DFT results

Mg2SnGeN4 (Pc) (+1.5% equibiaxial strain in (100), other strain components zero) was studied in mBJ, where its mh* (harmonic average over directions) equals 0.778 m_0. MnFe4Pd2Ni3 (P4mm) ([100] axis strained uniaxially by +1.5%) was studied in PBE, where its c-axis lattice parameter equals 17.77 Å, its density equals 8.762 g/cm³, its mean NN distance equals 2.560 Å, its distance from iron to the closest atom in its first coordination shell equals 2.509 Å, its longest Fe–X distance (X = first-shell neighbor) equals 2.690 Å and its average strain perpendicular to the loading direction equals -0.427 %. A two-dimensional (2D) nanosheet of GaN was studied in HSE06, where its computed minimum direct energy gap equals 3.684 eV. CsGeI2Br (Pmmm) ([100] axis strained uniaxially by +2%) was studied in PBE, where its longest Br–X distance (X = first-shell neighbor) equals 2.760 Å and its average strain perpendicular to the loading direction equals -0.336 %.